Simulation summary

r2SCAN+rVV10 run on monoclinic yttrium osmium chloride Y4OsCl4 [C2/c] finished: hole mass (along c) = 0.76 m_e, hole mass (along b) = 8.4 m_e, hole mass (along a) = 8.6 m_e
r2SCAN+rVV10 run on tetragonal K2PbCl2F2 [I4/mmm] finished: hole mass (in the ab plane) = 0.41 m_e
r2SCAN+rVV10 run on monoclinic potassium sodium yttrium chloride K2NaYCl6 [P21/c] finished: hole mass (at 16° from the normal to the ab plane) = 8.8 m_e, hole mass (along b) = 25 m_e, hole mass (at 16° from a) = 31 m_e
r2SCAN+rVV10 run on monoclinic Li3GdAt6 [C2] finished: hole mass (along a) = 0.97 m_e, hole mass (along b) = 1.0 m_e, hole mass (normal to the ab plane) = 1.6 m_e
r2SCAN+rVV10 run on trigonal cesium calcium erbium chloride CsCaErCl6 [P312] finished: hole mass (in the ab plane) = 7.4 m_e, hole mass (along c) = 10 m_e
r2SCAN+rVV10 run on monoclinic potassium beryllium zirconium chloride K3BeZr6Cl15 [C2/c] finished: hole mass (along c) = 1.7 m_e, hole mass (along b) = 2.1 m_e, hole mass (normal to the bc plane) = 26 m_e
DFT-r2SCAN run on monoclinic lithium calcium tantalum sulfide Li3Ca2TaS6 [C2/m] finished: hole mass (at 4° from the normal to the ab plane) = 0.40 m_e, hole mass (along b) = 2.4 m_e, hole mass (at 4° from a) = 2.7 m_e
DFT-r2SCAN run on SrMgO2 [Pnma] finished: hole mass (along a) = 0.95 m_e, hole mass (along b) = 14 m_e, hole mass (along c) = 15 m_e
r2SCAN+rVV10 run on monoclinic samarium bismuth sulfide SmBi3S6 [P21/m] finished: hole mass (at 2° from c) = 0.64 m_e, hole mass (along b) = 1.2 m_e, hole mass (at 2° from the normal to the bc plane) = 4.3 m_e
r2SCAN+rVV10 run on monoclinic C5H6O3 [P21/c] finished: hole mass (at 8° from c) = 4.0 m_e, hole mass (along b) = 9.4 m_e
r2SCAN+rVV10 run on NaZnInCl4 [P21/m] finished: hole mass (at 5° from c) = 0.66 m_e, hole mass (along b) = 1.7 m_e, hole mass (at 5° from the normal to the bc plane) = 3.1 m_e
r2SCAN+rVV10 run on triclinic C17H14NOP [P-1] finished: hole mass (at 10° from a) = 2.9 m_e, hole mass (at 2° from b) = 11 m_e